Simulation summary

| Compound | Case | Functional | Remark | Result |
|---|---|---|---|---|
| dissociation of adsorbed SiH3Cl into adsorbed SiH2Cl and H on PF3-precovered Ni/Si-terminated NiSi(111) (2.6 PF3/nm²) | supercell area of 1.16 nm² | rev-vdW-DF2 | - | length of the breaking Si-H bond in the transition state 1.61 Å; magnitude of the TS imaginary frequency with the slab atoms held fixed 219 cm^-1; net adsorbate charge at the transition state from Bader analysis -0.21 e; zero-point vibrational energy correction to the forward reaction barrier -0.07 eV |
| SiH4* → SiH3* + H* step on Si-terminated t-MoSi2(112) at a (CH3)3CN precoverage of 2.4 nm⁻² | supercell area of 1.65 nm² | rev-vdW-DF2 | - | length of the breaking Si-H bond in the transition state 1.68 Å; magnitude of the TS imaginary frequency with the slab atoms held fixed 517 cm^-1; net adsorbate charge at the transition state from Bader analysis -0.28 e; zero-point vibrational energy correction to the forward reaction barrier -0.07 eV |
| SiH2Cl2(ads) → SiHCl2(ads) + H(ads) on Si-terminated PtSi(011), axes b < a < c, at an Pt precoverage of 17.7 nm⁻² | supercell area of 1.58 nm² | rev-vdW-DF2 | - | length of the breaking Si-H bond in the transition state 1.56 Å; magnitude of the TS imaginary frequency with the slab atoms held fixed 73 cm^-1; net adsorbate charge at the transition state from Bader analysis 0.09 e; zero-point vibrational energy correction to the forward reaction barrier -0.02 eV |
| elementary step SiH3CH3* → SiH2CH3* + H* on the Si-terminated (110) surface of Mo3Si at a preadsorbed Si coverage of 8.9 nm⁻² | supercell area of 1.35 nm² | rev-vdW-DF2 | the barrier may be too low, as DFT didn't follow the whole path | length of the breaking Si-H bond in the transition state 2.22 Å; magnitude of the TS imaginary frequency with the slab atoms held fixed 345 cm^-1; net adsorbate charge at the transition state from Bader analysis -0.32 e; zero-point vibrational energy correction to the forward reaction barrier -0.10 eV |
| the reaction SiH3F* → SiH2F* + H* on Co/Si-terminated CoSi2(110) | - | rev-vdW-DF2 | it probably has a faster way to split; a reactant or product has no intact minimum | length of the breaking Si-H bond in the transition state 1.62 Å; magnitude of the TS imaginary frequency with the slab atoms held fixed 292 cm^-1; net adsorbate charge at the transition state from Bader analysis -0.16 e |